Formula & System & Theory & Remark & Ionization potential [eV] \\
\hline
Bi$_5$SbSeTe$_8$ & 2D sheet, uniaxial strain ε$_{xx}$ = +0.75%, x ∥ shortest lattice vector & PBEsol & - & 5.30 \\
BN & 2D sheet & LDA & - & 6.22 \\
Li$_4$OI$_2$ & 2D sheet & PBEsol & - & 5.99 \\
WTe$_2$ & 2D sheet & PBEsol & - & 4.75 \\
WMoO6 & sheet, -1.5% biaxial strain in its plane & r2SCAN & doubtful & 8.25 \\
Hf2Se3Te & sheet, +1.6% biaxial strain in its plane & PBEsol & - & 4.97 \\
Al$_4$Se$_3$S & 2D sheet & PBE & - & 5.90 \\
Hg$_6$Si$_2$O$_7$ & 2D sheet, +2.4% uniaxial strain along the shortest lattice vector, other dimensions fixed & PBE & - & 5.62 \\
Sn$_2$SSe & 2D sheet, fixed Ge$_2$SSe cell & PBE0@PBE & - & 4.80 \\
SnHfS$_4$ & 2D sheet & PBE & - & 6.51 \\
Mo$_3$WO$_{12}$ & 2D sheet & PBEsol & doubtful & 8.07 \\
InSe & 2D sheet & r2SCAN & - & 6.22 \\
Zr$_3$HfSe$_6$S$_2$ & 2D sheet & r2SCAN & - & 5.95 \\
CdSnSe$_2$ & 2D sheet, uniaxial strain ε$_{xx}$ = +1.5%, x ∥ shortest lattice vector & r2SCAN & doubtful & 5.69 \\
Sb$_2$Te$_3$ & 2D sheet & RPBE & - & 4.71 \\
HfSnSe2S2 & sheet, +1.6% uniaxial strain in its plane, at right angles to a shortest lattice vector & HSE06 & doubtful & 6.49 \\